Formula; Case; Functional; Remark; Zn 1s BE shift (initial state only) vs. mean Zn BE of the defect-free film [eV]; Zn 1s binding energy shift without final-state effects, relative to the same atom in the absence of the defect [eV]
a-InGaZnO₄ (cooling rate 270 K/ps); "Zn atom (bonded to 4 O; 3.00 Å from the defect) at interstitial H (charge -1; as a hydroxyl; nearest metals Ga at 2.4 Å, In at 2.6 Å, In at 2.6 Å, Zn at 3.0 Å and Ga at 3.2 Å)"; DFT-r2SCAN; "not checked against measurements; a learned potential made the glass; it may ionize in a larger cell; metals trap two of the electrons, and in HSE06 such forms are almost never as stable as charge +1; includes a lasting rearrangement of the glass; without the cell's charged background, about 0.2 eV higher per unit of positive charge; with the core hole its sign may differ"; 0.05; 0.64